Calculated properties

When InB3N4 (C2/m, #12) is calculated with r²SCAN+D3(BJ), the mean bond length between the In site and its 3 nearest neighbours is 2.124 Å.